Computed values

[HSE06] CdPt5Si [P4/mmm]: calculated Eg = 0.00 eV
[PBEsol] InRh2Si [P4/mmm], Ag incorporated on the In sublattice, 1 out of 8: electronic DOS in a window of about ±0.4 eV centered on the Fermi energy = 0.313 states/eV per atom
[HSE06] Rh5Ir4 (100) surface [I4/mmm], film 8.1 angstroms in thickness (remark: doubtful: it includes the strain energy of another functional's geometry): surface energy σ = 2.81 J/m2
[PBEsol] Sn3GaPt12 [P4/mmm]: electronic DOS in a window of about ±0.4 eV centered on the Fermi energy = 0.391 states/eV per atom
[r²SCAN] Cu2Rh5 [Immm]: formation energy from the elements = 0.05 eV per atom
[LDA] Heusler GaNi2V (110) surface, film 4.0 angstroms in thickness: electronic DOS in a window of about ±0.2 eV centered on the Fermi energy = 0.888 states/eV per atom
[N12-SX] Al8As3Sb5 [Pm]: calculated maximum gap around the Fermi energy = 1.447 eV, calculated HOMO-LUMO gap = 1.447 eV
[HSE06] CuAg2AsO4 [P1], Cd incorporated on the Cu sublattice, 12.5% Cd-doped: calculated maximum gap around the Fermi energy = 0.904 eV, calculated HOMO-LUMO gap = 0.000 eV
[PBEsol] Ru5MoW2Ta2 [P2/m], neutral antisite Mo on the Ru sublattice (next to 6 Ru, 4 Ta and 4 W), calculated in a cell of 30 atoms: electronic DOS in a window of about ±0.4 eV centered on the Fermi energy = 0.546 states/eV per atom
[r2SCAN+rVV10] MoWSTe3 [P3m1], Sb incorporated on the S sublattice (next to 3 Mo), 1 out of 6: lattice parameter a = 3.465 angstrom, c-axis lattice parameter = 27.63 angstrom, mean distance between the dopant and its 3 nearest neighbours = 2.772 angstrom, ΔV_atom/V_atom = 1.446 %
[OFR2] WZr2Si2 [P4/mbm]: volume = 16.8 Å3/atom
[BEEF-vdW] GaHf2C (11-20) surface [P6_3/mmc], film 8.1 angstroms in thickness: electronic DOS in a window of about ±0.2 eV centered on the Fermi energy = 0.722 states/eV per atom
[B3LYP] Ba3Sc2Sb4 [C2/m]: calculated maximum gap around the Fermi energy = 0.922 eV, calculated HOMO-LUMO gap = 0.922 eV
[HSE12s] AlZn2Y2, (100)-cut slab, around 10 Å in thickness, indices relative to the ordered structure's axes, outermost Y exchanged for Gd: magnetization M = 1.10 μB per atom
[r²SCAN] Pr2BiO2 [I4/mmm]: electronic DOS in a window of about ±0.2 eV centered on the Fermi energy = 0.654 states/eV per atom, near-EF spin polarization = 76.92 %, largest local spin magnetic moment μ_spin = 1.835 μ_B
[TM] WNbTa4 (110) surface [P4/mmm], film 9.2 angstroms in thickness (remark: doubtful): electronic DOS in a window of about ±0.2 eV centered on the Fermi energy = 1.065 states/eV per atom
[r²SCAN] Pt3Cu4Al [R3m], (11-20) surface, 6.8 Å film: workfunction = 4.71 eV
[r²SCAN] Al4Au8Ca3Sr [Imm2]: density = 9.043 g/cm^3, average nearest-neighbor distance = 2.766 angstrom, lattice parameter a = 4.457 angstrom, unit-cell parameter b = 20.17 angstrom, c-axis lattice parameter = 7.727 angstrom, average distance between Ca and its 8 nearest neighbours = 3.157 angstrom
[r²SCAN] InAu2Zr3 [P4/mmm], neutral vacancy on the In sublattice, calculated in a cell of 24 atoms: average outward relaxation of the first-neighbor shell around the defect = -0.014 angstrom, largest atomic shift in the host crystal = 0.116 angstrom
[r²SCAN] GaZnTiZr (100) surface [I-4m2], film 4.1 angstroms in thickness: surface energy σ = 1.69 J/m2
[LDA] BiSb5Se6Te3 [Cm], 2D slab, 2 monolayers: CBM depth below vacuum = 5.04 eV
[LDA] MgIrRhAl [F-43m], (110) surface, 6.4 Å film (remark: doubtful): electronic DOS in a window of about ±0.2 eV centered on the Fermi energy = 0.717 states/eV per atom
[HSE06] Zn3BPO7 [Cm], Se substituting for O (site 1 of 9), 1 in 28: calculated maximum gap around the Fermi energy = 4.359 eV, calculated HOMO-LUMO gap = 4.359 eV
[HSE06] SrPb2Te2Se [C2]: formation energy from the elements = -1.01 eV per atom
[r²SCAN] Al5As4Sb [C2/m]: electronic DOS in a window of about ±0.4 eV centered on the Fermi energy = 0.291 states/eV per atom
[AM05] L12 Ni3Fe [Pm-3m], Mo substituting for Fe, 1 in 8: electronic DOS in a window of about ±0.4 eV centered on the Fermi energy = 0.936 states/eV per atom, near-EF spin polarization = -49.97 %, net spin magnetization integrated over the cell = 33.93 μ_B, largest local spin magnetic moment μ_spin = 2.971 μ_B
[MS-PBEl] Ge3Si11C2 [P1], neutral vacancy on the Si sublattice (site 9 of 11), 32-atom supercell, referenced to the pure elements (remark: doubtful: it includes the strain energy of another functional's geometry): formation energy E_f = 1.68 eV
[GFN1-xTB (tight binding)] Ge11Si5 [P3m1], neutral vacancy on the Ge sublattice (site 2 of 11), calculated in a cell of 48 atoms: calculated HOMO-LUMO gap = 0.000 eV
[r2SCAN+rVV10] Cs2WBr6 [Fm-3m], (111) surface, 12.2 Å film (remark: doubtful: it includes the strain energy of another functional's geometry): surface energy σ = 0.17 J/m2
[LDA] AlGa3Ca [I4mm]: electronic DOS in a window of about ±0.4 eV centered on the Fermi energy = 0.235 states/eV per atom
[HSE06] Al3GaAsPSb2 [Cm]: average electron effective mass = 0.16 mₑ
[HSE06] HgO (mercuric oxide) [P3_221], Ni incorporated on the Hg sublattice, 1 out of 12 (remark: doubtful: it includes the strain energy of another functional's geometry): ΔE_sub = -1.24 eV